Calculated properties

We ran DFT-HSE06 on a FeNaFr2Cl6(110) slab [Fm-3m, cubic] (14.6 Å film) and found that its CBM depth below vacuum is 4.69 eV.